Calculated properties

At the RPBE//rev-vdW-DF2 level, CH3C(CH2)CH2 adsorbed on Al/Cu-terminated θ-CuAl2(101) (remark: the same calculation in rev-vdW-DF2 missed its lab check; the surface itself rearranges) shows an E_form using CH₄ gas and H₂ gas as references of 4.27 eV.

At the binary-encounter-Bethe (BEB) theory on G0W0 levels//ωB97X-D3(BJ) level, gaseous Ta(NEt)I3 (name: (ethylimido)triiodotantalum) (remark: not checked against measurements) shows a maximum of the total ionization cross section σ_ion(E) for electron collisions of 29.2 Å² and an incident electron energy at maximum ionization cross section of 60 eV.

According to RPBE on rescaled PBEsol geometries, decohesion at a (100) layer of aluminum atoms substituting for iron in cubic Fe (Im-3m) (Γ_Al = 3.22 nm⁻² (1 per 4 primitive 2D cells), cell charge q = 0, cleaved between atomic planes spaced by 1.39 Å) (remark: not checked against measurements) has a W_sep(with Al) − W_sep(pure) per Al atom for rigid cleavage of -0.57 eV, an ideal cleavage strength (rigid separation, estimated at the opening where the PBEsol stress peaks) of 27.5 GPa and a relative change in maximum cleavage stress compared with the pristine crystal, estimated at the PBEsol peak-stress separation of -9.1 %.

At the r²SCAN on HSE06 geometries level, Cl on O's site next to Mg on Ga's site in beta-Ga2O3 (C2/m) (charge +1, spin 1/2, on the O site with 3 Ga at a mean 1.91 Å and the Ga site with 6 O at a mean 2.00 Å, about C1 symmetry, nucleus: O with 2 Ga at 1.92 to 2.09 Å and 1 Mg at 2.17 Å, with the most spin) shows an oxygen-17 quadrupole coupling constant (QCC) of -10.9 MHz and a Voronoi atomic spin population ρ of 0.730 electrons.

According to DFT (PBEsol), Ni_5/RuO₂(110) (clean surface) (minimum-energy configuration found, non-reacted with the surface) (remark: the same calculation in r2SCAN+rVV10 missed its lab check; includes a change of the slab's own moment; the program warned about an electronic state; the slab's magnetism may be an artefact) has a binding energy of one atom to the rest of the adsorbed cluster, relative to an isolated adatom (positive if bound) of 1.16 eV.

At the HSE06 hybrid DFT level, B_Al-V_Al in 2H-AlN (charge -1, spin 1, about C1 symmetry, nucleus: Al with 4 N at 1.88 to 1.94 Å, 1.94 Å from the atom with the most spin) (remark: the isotropic part lacks core polarization) shows a principal ²⁷Al hyperfine coupling of smallest magnitude of -13.1 MHz, an intermediate-magnitude principal component of A(²⁷Al) of -14.1 MHz and a ²⁷Al principal hyperfine constant A_ii (largest in magnitude) of -14.4 MHz.

According to r²SCAN on r²SCAN+rVV10 geometries, N substituting for O at the 180° domain wall on (010) in ferroelectric orthorhombic (Pca2_1) ZrO₂ (tetragonal order retained and polar layers in registry across the DW, defect charge -1, site (0.25, 0.75, 0.25) of the nonpolar reference cell, O site coordination 3, 1 defect/54 Å² of DW) (remark: not checked against measurements; uncorrected for its images' field, which can attract the wall) has an absolute value of the defect energy difference between the two domains of 0.001 eV.

According to r²SCAN+rVV10, polar orthorhombic (Pca21) Hf₀.₇₅Zr₀.₂₅O₂ with Ge on 3.12% of the cation sites (relaxed lattice parameters and positions (zero stress), one Hf₂₃Zr₈GeO₆₄ SQS, no configurational averaging) has an effective coordination number of Ge of 5.7, a mean bond length around Ge of 1.932 Å, an effective coordination number of Hf of 6.7, a mean bond length around Hf of 2.127 Å, an effective coordination number of Zr of 6.7 and a mean bond length around Zr of 2.143 Å.